[HISS] V_O–2H complex near the o-Hf0.5Zr0.5O2(100)/a-SiO2 interface, at a depth of 5.7 Å in amorphous SiO2 from interface 1 (remark: one site in one model; one charge is only metastable; the passivant doesn't stay bonded at the defect; includes a wider rearrangement of the stack; the same calculation in HSE06 missed its lab check): Fermi energy, from the orthorhombic Hf0.5Zr0.5O2 VBM, at which charge states +3 and +2 are equally stable = -0.09 eV